Calculated properties

With LAK on r²SCAN geometries, we obtain for a Ga atom (bonded to 4 O; 3.61 Å from the defect) at an O vacancy (charge 0; the missing O was bonded to 3 In; nearest metals In at 1.9 Å, In at 2.0 Å, In at 2.1 Å, Zn at 2.9 Å and Ga at 3.4 Å) in InGaZnO4 quenched into the amorphous state at 3 K ps⁻¹ (remark: such values missed their lab check; a learned potential made the glass) a ⁷¹Ga quadrupole coupling constant (C_Q) of 12.3 MHz.